Calculated properties

Task: estimate the DD-PBE0 on r2SCAN geometries result for an interstitial Sr impurity in carbon-doped silicon oxide (SiCOH) with 2 CH3 per 3 Si (q = +2, mean over supercells) (remark: not checked against measurements; the glass is a bond-switching model).
Answer: barrier to migrate 10 Å from its lowest site 1.55 eV

Q: What does r2SCAN-D4//PBE0-D3(BJ) give for the gas-phase reaction SiF3(StBu) → SiF3(SH) + Me2C=CH2 (remark: not checked against measurements)?
A: The reaction enthalpy at 298 K is 79.9 kJ/mol.

Task: estimate the DFT (PBEsol) result for w-Al0.75Sc0.25N:B with B at 4.17% of cation sites (zero stress, one Al34Sc12B2N48 SQS supercell, coherent switching path through the planar layered-hexagonal structure) (remark: the same calculation in r2SCAN+rVV10 missed its lab check; real films switch at far lower fields).
Answer: intrinsic coercive field from the path's steepest slope (forward) 13.6 MV/cm and intrinsic coercive field from the path's steepest slope (backward) 13.3 MV/cm

Q: What does LC-ωPBE-D3(BJ)/SMD//B3LYP-D4 give for Ge–H bond oxidation in Ge(GeH3)2F-H (germanium cluster model) by aqueous peracetic acid (PAA) (with 3 extra water molecules treated explicitly, 1 mol L⁻¹ etchant, oxidation via a multistep mechanism) (remark: this method missed its lab check)?
A: The Gibbs energy of the reactant complex relative to the separated reactants (25 °C) is 23.2 kJ/mol, the Gibbs energy of the intermediate relative to the separated reactants (adduct, 25 °C) is 23.1 kJ/mol, the Gibbs energy of the second transition state relative to the separated reactants (Ge-O forms, H-O forms, Ge-H breaks, Ge-O breaks and O-O breaks, 25 °C) is 147.1 kJ/mol and the Gibbs energy of the product complex relative to the separated reactants (25 °C) is -366.0 kJ/mol.

Task: estimate the HSE06 ΔSCF on r2SCAN geometries result for amorphous In-Ga-Zn oxide (In:Ga:Zn = 1:2:1) (defect-free, quenched sample 4) (remark: such values missed their lab check; a learned potential made the glass).
Answer: change in the mean binding-energy difference O 1s less In 3d (relative to crystalline In2O3) 0.09 eV, change in the mean binding-energy difference O 1s less Ga 2p (relative to crystalline β-Ga2O3) -0.25 eV and change in the mean binding-energy difference O 1s less Zn 2p (relative to crystalline ZnO) -0.21 eV

Task: estimate the harmonic transition-state theory on optB88-vdW//rev-vdW-DF2 result for *CH2CHCH2 + *O → *CH2CCH2 + *OH on Ru(0001) (remark: the same calculation in rev-vdW-DF2 missed its lab check on barriers).
Answer: log10 of the forward rate constant in s⁻¹ (200 °C, per site at unit coverages) -1.9, log10 of the forward rate constant in s⁻¹ (300 °C, per site at unit coverages) 0.8, log10 of the forward rate constant in s⁻¹ (400 °C, per site at unit coverages) 2.6 and log10 of the backward rate constant in s⁻¹ (300 °C, per site at unit coverages) 5.2

Q: What does DD-PBE0 on HSE06 geometries give for the Al(Si) defect in Si2N2O (space group Cmc2_1, no. 36) (charge 0, spin 1/2, about C1 symmetry, nucleus: O with 2 Si at 1.61 to 1.64 Å, 2.72 Å from the atom with the most spin)?
A: The isotropic ¹⁷O hyperfine coupling a is -4.42 MHz, the axial ¹⁷O hyperfine coupling b (A∥ = a + 2b) is -4.88 MHz, the quadrupole coupling eQVzz/h of ¹⁷O is -5.44 MHz and the net spin on the atom (in its Voronoi cell) is 0.025 electrons.

Q: What does PBE0-D3(BJ)//ωB97X-D3(BJ) give for the gas-phase electron-impact dissociative ionization InF3 + e⁻ → F⁺ + InF2 + 2e⁻ (remark: not checked against measurements)?
A: The thermochemical threshold energy at 0 K is 21.61 eV.

Q: What does r2SCAN+rVV10//rev-vdW-DF2 give for the step in which adsorbed N(CH3)2 and adsorbed N2H4 react to give adsorbed HN(CH3)2 and adsorbed NH2NH on N/Ti-terminated TiN(100) (remark: the same calculation in rev-vdW-DF2 missed its lab check; a lower minimum lies just before the saddle; the top lies below the separated reactants or products)?
A: The activation barrier from the separately adsorbed reactants is -0.42 eV.

Task: estimate the r2SCAN meta-GGA result for an O atom (bonded to 4 In; 2.65 Å from the defect) at interstitial H (charge -1; as H on metal; nearest metals In at 1.9 Å, In at 2.2 Å, In at 2.6 Å, In at 3.2 Å and In at 3.3 Å) in a-In–Ga–Zn–O with cation ratio In:Ga:Zn = 10:1:1 (remark: such values missed their lab check; a learned potential made the glass; usually not the lowest form at this charge).
Answer: quadrupole coupling C_Q of ¹⁷O 1.19 MHz and field-gradient asymmetry η 0.73

Q: What does r2SCAN+rVV10 give for a parallel bilayer of MoSi2N4 sliding from AbBcBbA BcCaCcB to AbBcBbA CaAbAaC stacking (atomic planes listed from the bottom, A/B/C for anions and a/b/c for cations) (remark: this method missed its lab check)?
A: The width of a shear domain wall (Frenkel-Kontorova model) is 7.20 nm.

Q: What does r2SCAN+rVV10 give for w-GaN:In with In at 16.7% of cation sites ((0001) growth plane, +2% biaxial strain, disorder represented by a single quasi-random Ga40In8N48 supercell) (remark: not checked against measurements)?
A: The longitudinal sound speed along c at open circuit is 7.38 km/s.

Q: What does scalar-relativistic r2SCAN give for an isolated pair of neutral Ne and Cl atoms (lowest electronic state found, spin-unrestricted)?
A: The expectation value of S² (0.9 Å apart) is 0.75, the expectation value of S² (1 Å apart) is 0.75, the expectation value of S² (1.1 Å apart) is 0.75, the expectation value of S² (1.2 Å apart) is 0.75, the expectation value of S² (1.3 Å apart) is 0.75 and the expectation value of S² (1.4 Å apart) is 0.75.

Task: estimate the PBEsol ΔSCF on r2SCAN+rVV10 geometries result for a Si atom (in C3H9Si; bonded to 3 C, and to Co of the surface) of reacted SiHMe3 (split into C3H9Si (on Co) and H (on Co and Si)) on clean Si-Co-Si trilayer-terminated CoSi2(111) (at a coverage of 0.91/nm²) (remark: not checked against measurements; other products may be lower).
Answer: core-level Si 2p3/2 binding-energy shift (relative to Si bonded to H and 3 C in gaseous SiHMe3, after adding the adsorbate-free surface's work function) -1.46 eV

Q: What does r2SCAN-D4//ωB97X-D3(BJ) give for the reactant complex of the gas-phase abstraction Zn(CH3)2 + OH → Zn(CH2)(CH3) + H2O (doublet) (remark: not checked against measurements)?
A: The enthalpy at 298 K relative to the separated reactants is -148.0 kJ/mol.

Task: estimate the optB88-vdW//rev-vdW-DF2 result for Ta(NH2)Br3 adsorbed on N-terminated ε-TaN(10-11) (remark: the same calculation in rev-vdW-DF2 missed its lab check; some starts fell apart, so it may be short-lived).
Answer: formation energy (against Ta(s), HBr(g), NH3(g) and H2(g)) -7.67 eV